Calculated properties

Formula	Case	Theory	Remark	Result
gas-phase oxidative addition Rh(EtCp) + HBr → RhH(EtCp)Br	-	CCSD(T)//ωB97X-D3(BJ)	the same calculation in ωB97M-V missed its lab check on transition metals' reaction enthalpies	reaction enthalpy at 298 K -249.6 kJ/mol
Ge-O bond breaking by acid hydrolysis (H3O⁺, aqueous) in the Ge(OGeH3)(OH)2-OGeH3 cluster model of GeO2	3 further explicit waters, etchant at 1 mol/L, associative path	ωB97M-V/C-PCM//B3LYP-D4	this method missed its lab check; probably too high, as the hydronium must stay beside the bond	Gibbs energy barrier at 25 °C (largest rise from the reactants or any minimum reached first) 52.5 kJ/mol; log10 of the Eyring rate per bond in s⁻¹ (25 °C, 1 mol/L of etchant) 3.6
short-circuited metal-insulator-metal stack (metal: Pt(111), insulator: wurtzite Al0.67Sc0.33N(0001))	8 cation planes thick, ordered alloy with zigzag chains of the rarer cation, fcc Pt strained to fit the film, abrupt single-domain model, polarized from bottom to top, with one added H atom in the bottom electrode, one per 55 Å², neutral cell, planes counted from the interface that the polarization points away from	r2SCAN+rVV10	not checked against measurements	density of states at the Fermi level in cation plane 7 0.0095 per eV per cation; density of states at the Fermi level in cation plane 8 0.017 per eV per cation
w-AlN	Ti_Al center, net spin 1 μB at charge 0 and 2 μB at charge -1	r2SCAN	such energies were too low in their lab check	vertical photoionization energy (electron release from charge -1) 1.28 eV; vertical emission energy if radiative (hole capture at charge -1) 3.63 eV